Simulation summary

[DFT (LDA)] Hf4SSe9Ti (space group No. 8), 2D slab, layer number N = 1 (remark: doubtful: it includes the strain energy of another functional's geometry): formation enthalpy = -1.3 eV/atom
[vdW-DF-cx] ReO3 (rhenium trioxide) (space group No. 191), (10-10) facet, 15.4 Å thin film: electron work function = 6.5 eV; vs measured: ReO3 (Pm-3m): work function = 6.75 eV (polycrystalline thin film)